Computed values

Nb2Sc2O7 (space group C2/m) / r2SCAN / mean Nb–neighbor distance (4 nearest neighbors) 1.946 Å
Ta4Nb2V (space group Cmmm) / r2SCAN / mean Nb–neighbor distance (4 nearest neighbors) 2.564 Å
NbTaSn2O7 (space group Cm) / r2SCAN / mean Nb–neighbor distance (4 nearest neighbors) 1.892 Å / mean Ta–neighbor distance (4 nearest neighbors) 1.900 Å
Nb2Ca3O8 (space group C2/m) / HSE06 / mean Nb–neighbor distance (4 nearest neighbors) 1.840 Å